Within GGA-PBEsol, the (010) surface of TaNbMnB4 (space group Imm2) (4.8 Å film) is found to have an E_surf of 3.9 J m⁻².